Simulation summary

transition-state theory on optB88-vdW//r²SCAN+rVV10 predicts that the reaction N-H* + HfCp(NMe2)3 → N-Hf(C5H5)(NMe2)2* + HNMe2 (HfCp(NMe2)3 = (cyclopentadienyl)tris(dimethylamido)hafnium) on a-Si₃N₄ with 4.3 F/nm² and 4.3 NH/nm² (cell footprint 1.16 nm², gas pressure set to 10 Pa) (remark: r2SCAN+rVV10 missed its lab check on sticking probabilities; crowded by its periodic images; its edge-sharing tetrahedra may be unusually reactive; one patch of a glass that a learned potential made; other bonds change too; the adsorbed molecule has a nearly broken bond; the slab has a lower form) has an activation energy of the reaction from the adsorbed state, from the local Arrhenius slope at 250 °C of 0.61 eV and a lg(k/s⁻¹) for the reaction starting from the adsorbed state, 250 °C of 6.7.